Simulation summary

Formula; Space group; Method; Formation energy [eV/atom]
Hf2NiAu; P4mm; PBEsol; -0.4